DFT results

[DFT-PBEsol] hafnium titanium tantalum nitride Hf3Ti2TaN6 (space group C2/m, No. 12), (010)-oriented surface, 9.3 Å film: surface energy = 2.73 J/m²